Computed values

With PBEsol, we obtain for cubic Laves phase Co₂Zr a lattice constant a of 6.804 Å. When it is measured, a = 6.9 Å (C15).